V2TeO7 (space group P212121), (100) surface by DFT-r2SCAN (remark: perhaps lowered by a distortion) -> surface energy σ 0.3 J/m²
NaSn8Ge22MoTe32 (space group Cm), (001) surface by r2SCAN+rVV10 -> surface energy σ 0.3 J/m²
Ba5Pt2Ga2O5 (001) (space group I4/mmm, tetragonal) by DFT-PBEsol -> surface energy σ 0.4 J/m²
Ag15Cd4O20 (space group R3), (10-14) surface by DFT-r2SCAN -> surface energy σ 0.9 J/m²